- Na2 Se3 (Pnma, No. 62), O dopant on a Se site, site 4c at 0.25 0.25 0.84, in the growth that favours it most: r²SCAN with HSE06 band edges (remark: further charges may be stable) formation energy with Fermi level at valence band top (charge +1) 0.85 eV, formation energy with Fermi level at valence band top (charge 0) 1.11 eV
- In1 O3 Si1 (P3̄1m, No. 162), O monovacancy, in the growth that favours it most: r²SCAN with HSE06 band edges formation energy with Fermi level at valence band top (charge +2) -2.69 eV, formation energy with Fermi level at valence band top (charge +1) -0.36 eV, formation energy with Fermi level at valence band top (charge 0) 2.03 eV, formation energy with Fermi level at valence band top (charge -2) 11.16 eV